crystal; symmetry; system; method; remark; result
cubic Pr3Ir4Ge13; Pm-3n; recoil-free γ-ray resonance absorption by iridium-193; DFT (r2SCAN); -; "isomer shift against Ir metal (Ir) -0.15 mm/s; quadrupole splitting (Ir) 1.47 mm/s; field gradient Vzz (Ir) 9.52 ×10²¹ V/m²; field gradient's asymmetry (Ir) 0.00"
orthorhombic MnNiAs2; Pmn2_1; -; DFT (r2SCAN); -; "hydrostatic bulk modulus 71.3 GPa; universal anisotropy index 0.94"
Ta2NiS5; Cmcm; neutral Ta vacancy, Ta-rich; r²SCAN+rVV10; ends as Ni on Ta's site beside a vacancy of Ni; defect formation energy 4.89 eV
trigonal K2Al2Sb2O7; P-3m1; at 300 K; DFT (r2SCAN); -; "lattice thermal conductivity (a) 3.0 W/(m K); lattice thermal conductivity (b) 3.0 W/(m K); lattice thermal conductivity (c) 1.3 W/(m K)"